Calculated properties

* yttrium sesquitelluride [No. 206]: r2SCAN+rVV10 shear modulus of elasticity 17 GPa, modulus of elasticity in tension 44 GPa
* La₃CoC₄ [No. 12]: r2SCAN+rVV10 shear modulus of elasticity 35 GPa, modulus of elasticity in tension 95 GPa